DFT results

| crystal | space group | theory | result |
|---|---|---|---|
| monoclinic Pd3InAl | P2_1/m | r2SCAN | average Bader volume of Pd 19.6 Å³; average Bader volume of In 16.2 Å³; average Bader volume of Al 7.2 Å³ |
| hexagonal LaPtBi | P6_3mc | r2SCAN+rVV10 | average Bader volume of La 22.3 Å³; average Bader volume of Pt 27.6 Å³; average Bader volume of Bi 28.3 Å³ |
| tetragonal BaPuO2N | P4/mmm | r2SCAN | average Bader volume of Ba 23.9 Å³; average Bader volume of Pu 14.8 Å³; average Bader volume of O 14.1 Å³; average Bader volume of N 14.8 Å³ |
| orthorhombic NaLiBeF4 | Pnma | r2SCAN | average Bader volume of Na 8.1 Å³; average Bader volume of Li 3.0 Å³; average Bader volume of Be 1.3 Å³; average Bader volume of F 15.7 Å³ |
| monoclinic Y(OH)Se | P2_1/m | r2SCAN | average Bader volume of Y 14.1 Å³; average Bader volume of O 15.0 Å³; average Bader volume of H 2.5 Å³; average Bader volume of Se 35.6 Å³ |
| Zn2InGa4 | Immm | r2SCAN | average Bader volume of Zn 15.6 Å³; average Bader volume of In 22.4 Å³; average Bader volume of Ga 18.7 Å³ |
| triclinic SrV13O18 | P1 | r2SCAN+U | average Bader volume of Sr 18.8 Å³; average Bader volume of V 8.2 Å³; average Bader volume of O 11.9 Å³ |
| monoclinic TlSnBr2F | P2_1/m | r2SCAN+rVV10 | average Bader volume of Tl 29.4 Å³; average Bader volume of Sn 22.2 Å³; average Bader volume of Br 35.0 Å³; average Bader volume of F 15.1 Å³ |
| orthorhombic LaAg2 | Cmcm | r2SCAN | average Bader volume of La 23.2 Å³; average Bader volume of Ag 23.3 Å³ |
| triclinic C24H16HgMn2N4S6Sb2 | P-1 | r2SCAN+rVV10 | average Bader volume of N 13.2 Å³; average Bader volume of H 6.6 Å³; average Bader volume of Mn 11.4 Å³; average Bader volume of Hg 26.8 Å³; average Bader volume of C 9.9 Å³; average Bader volume of Sb 26.4 Å³ |
| orthorhombic Y7NiSe5 | Cmcm | r2SCAN | average Bader volume of Y 18.1 Å³; average Bader volume of Ni 36.9 Å³; average Bader volume of Se 31.3 Å³ |
| tetragonal Ta | P-42_1m | r2SCAN | average Bader volume of Ta 18.4 Å³ |
| triclinic CsAg2MoCl8 | P-1 | r2SCAN+U+rVV10 | average Bader volume of Cs 36.0 Å³; average Bader volume of Ag 19.3 Å³; average Bader volume of Mo 12.2 Å³; average Bader volume of Cl 28.5 Å³ |
| monoclinic C26H39Cl2DyN2O4 | C2 | r2SCAN+rVV10 | average Bader volume of N 13.4 Å³; average Bader volume of H 6.6 Å³; average Bader volume of Dy 14.4 Å³; average Bader volume of C 8.7 Å³; average Bader volume of O 13.6 Å³; average Bader volume of Cl 35.6 Å³ |
| tetragonal La4RhPd | P4/mcc | r2SCAN | average Bader volume of La 29.1 Å³; average Bader volume of Rh 27.7 Å³; average Bader volume of Pd 28.7 Å³ |
| Sc11Pt4Al9 | Cmmm | r2SCAN | average Bader volume of Sc 11.8 Å³; average Bader volume of Pt 28.8 Å³; average Bader volume of Al 23.4 Å³ |
| orthorhombic Sc2Ni2Sn | Immm | r2SCAN | average Bader volume of Sc 11.5 Å³; average Bader volume of Ni 18.5 Å³; average Bader volume of Sn 25.5 Å³ |
| orthorhombic RaUO3 | Imma | r2SCAN+U | average Bader volume of Ra 27.5 Å³; average Bader volume of U 16.7 Å³; average Bader volume of O 15.2 Å³ |
| cubic Cs2HgSnCl6 | Fm-3m | r2SCAN+rVV10 | average Bader volume of Cs 39.8 Å³; average Bader volume of Hg 19.6 Å³; average Bader volume of Sn 19.8 Å³; average Bader volume of Cl 32.3 Å³ |
| Mn3V2O8 | I-4 | r2SCAN+U | average Bader volume of Mn 9.9 Å³; average Bader volume of V 7.4 Å³; average Bader volume of O 14.3 Å³ |
| FrYSe4 | P4/nbm | r2SCAN+rVV10 | average Bader volume of Fr 42.7 Å³; average Bader volume of Y 15.0 Å³; average Bader volume of Se 30.0 Å³ |
| tetragonal Sr2MgAu3As4 | P-4m2 | r2SCAN | average Bader volume of Sr 19.4 Å³; average Bader volume of Mg 6.7 Å³; average Bader volume of Au 25.5 Å³; average Bader volume of As 25.4 Å³ |
| orthorhombic Sr2YCu3O7 | Pmmm | r2SCAN | average Bader volume of Sr 16.4 Å³; average Bader volume of Y 11.7 Å³; average Bader volume of Cu 10.1 Å³; average Bader volume of O 12.4 Å³ |
| monoclinic Li3Y2USe6 | C2/m | r2SCAN | average Bader volume of Li 4.2 Å³; average Bader volume of Y 15.1 Å³; average Bader volume of U 22.0 Å³; average Bader volume of Se 36.8 Å³ |
| Sr2MgZn3Sn4 | P-4m2 | r2SCAN | average Bader volume of Sr 21.0 Å³; average Bader volume of Mg 7.5 Å³; average Bader volume of Zn 20.3 Å³; average Bader volume of Sn 35.2 Å³ |
| tetragonal LaFeB | P4/nmm | r2SCAN+rVV10 | average Bader volume of La 29.7 Å³; average Bader volume of Fe 10.9 Å³; average Bader volume of B 14.2 Å³ |
| cubic Hf6Al6N | Fd-3m | r2SCAN | average Bader volume of Hf 17.0 Å³; average Bader volume of Al 18.1 Å³; average Bader volume of N 12.3 Å³ |
| monoclinic V6O7F5 | C2 | r2SCAN+U | average Bader volume of V 7.9 Å³; average Bader volume of O 12.6 Å³; average Bader volume of F 11.5 Å³ |
| trigonal YPdPt2Ga2 | P-3m1 | r2SCAN | average Bader volume of Y 14.7 Å³; average Bader volume of Pd 16.3 Å³; average Bader volume of Pt 23.7 Å³; average Bader volume of Ga 13.0 Å³ |
| triclinic LiCrV(P2O7)2 | P1 | r2SCAN+U | average Bader volume of Li 3.5 Å³; average Bader volume of Cr 7.7 Å³; average Bader volume of V 6.8 Å³; average Bader volume of P 2.8 Å³; average Bader volume of O 15.5 Å³ |
| monoclinic C19H12F6O | Pc | r2SCAN+rVV10 | average Bader volume of C 9.8 Å³; average Bader volume of H 6.3 Å³; average Bader volume of O 18.0 Å³; average Bader volume of F 14.8 Å³ |
| orthorhombic SrNb2S4 | Pbcm | r2SCAN | average Bader volume of Sr 20.0 Å³; average Bader volume of Nb 13.6 Å³; average Bader volume of S 25.3 Å³ |